Task: estimate the DFT (PBEsol) result for the ledge along [001] on the (110)-oriented surface of nickel monoaluminide in Pm-3m (unreconstructed single-layer step, vicinal (320) surface, terrace width 10.1 Å, second most stable edge termination in PBEsol at mid-range chemical potentials, lowest-coordinated atom Ni (CN 8), deficit of 0.5 Al atoms per period relative to bulk and terraces, for the Ni atom with CN 8 (cutoff 2.98 Å)).
Answer: outward displacement from the bulk position normal to the vicinal surface -0.17 Å, average relative bond-length change Δd/d_bulk -2.4 % and occupied d-band center relative to the Fermi level -1.55 eV